Cu10In5B5As2S18 (P1), middle pair by MACE-MPA-0 (machine-learned potential) → pair interaction energy E_int (negative values indicate attraction) -0.041 eV
PtNi5Se8 (I-4m2), neutral Se interstitial, 28-atom cell, from the pure elements by DFT-r2SCAN → ΔEf 2.93 eV
tetragonal dimanganese boride (Mn2B) (#140), (100) surface, film thickness 5.0 Å by DFT-PBEsol → electronic density of states near the Fermi level (within about 0.2 eV) 0.937 states/eV per atom, near-EF spin polarization 6.96 %, highest spin magnetic moment among all atomic sites 2.608 μ_B
rhombohedral Cs1 Lu1 Te2 (#166), (11-20) surface, film thickness 4.4 Å by PET-OMAD-S (machine-learned potential) → specific surface energy 0.20 J/m2
B20 ruthenium monosilicide, vanadium-on-ruthenium substitution, substitution level 1/16 by r²SCAN+rVV10 → net spin magnetisation per cell 2.997 μ_B, highest spin magnetic moment among all atomic sites 1.743 μ_B
tetragonal Cu2 Gd1 O4 (#88), neutral antisite gadolinium on the copper sublattice, 28-atom host supercell by DFT-PBEsol → electronic density of states near the Fermi level (within about 0.4 eV) 0.354 states/eV per atom, near-EF spin polarization 16.43 %, net spin magnetisation per cell 36.92 μ_B, highest spin magnetic moment among all atomic sites 6.877 μ_B
tetragonal Cu4 Ga3 Sn1 Sr2 (#115), neutral copper vacancy (site 1 of 3), 30-atom cell, chemical potentials of the pure elements by PET-OMAD-S (machine-learned potential) → ΔEf 0.53 eV
hexagonal In1 Zr5 (#189), molybdenum-on-zirconium substitution (next to 2 In and 10 Zr), substitution level 1/30 by DFT-r2SCAN → electronic density of states near the Fermi level (within about 0.4 eV) 0.932 states/eV per atom